DFT results

According to PET-OMat-S (machine-learned potential), the (001) orthorhombic MnCoGe surface (Pnma) (slab thickness = 3.5 Å) has a surface energy of 1.90 J/m2.

At the HSE03+SOC level, the (100) tetragonal Ti2TaGe2 surface (P4/mbm) (slab thickness = 6.8 Å) (remark: doubtful: it includes the strain energy of another functional's geometry) shows a surface energy of 2.52 J/m2.

According to PET-OMat-S (machine-learned potential), the (10-11) trigonal V4Cr2Mn3 surface (P-3m1) (slab thickness = 12.6 Å) has a surface energy of 3.13 J/m2.

At the BLYP level, the (10-10) surface of MnHfSb2 (P-3m1) (13.7 Å film) (remark: doubtful: it includes the strain energy of another functional's geometry) shows a surface energy of 0.51 J/m2.

According to WC, the (001) tetragonal NiGe4 surface (P4/nbm) (slab thickness = 10.4 Å) (remark: doubtful: it includes the strain energy of another functional's geometry) has a surface energy of 0.66 J/m2.

According to DFT (PBEsol), the (101) surface of Pr2O2Te (I4/mmm) (7.6 Å film) has a surface energy of 0.84 J/m2.

According to SevenNet-0 (machine-learned potential), the (010) orthorhombic Pt5Ni surface (Cmmm) (slab thickness = 5.8 Å) has a surface energy of 1.81 J/m2.

At the HSE06 hybrid DFT level, the (100) monoclinic In3BiSe surface (P2_1/m) (slab thickness = 6.5 Å) (remark: doubtful: it includes the strain energy of another functional's geometry) shows a surface energy of 0.27 J/m2.

At the HSE06 hybrid DFT level, the (010) surface of La3FeAu (C2/m) (5.7 Å film) (remark: doubtful: it includes the strain energy of another functional's geometry) shows a surface energy of 1.00 J/m2.

According to PET-MAD-S 1.6+D3(BJ) (machine-learned potential), the (100) surface of In3PAs2 (I-4m2) (4.3 Å film) has a surface energy of 0.63 J/m2.

According to PET-MAD-S 1.6 (machine-learned potential), the (111) surface of USi3 (Pm-3m) (11.5 Å film) has a surface energy of 1.48 J/m2.

According to PET-OMat-S (machine-learned potential), the (10-11) rhombohedral Fe3GaAl surface (R-3m) (slab thickness = 4.2 Å) has a surface energy of 1.71 J/m2.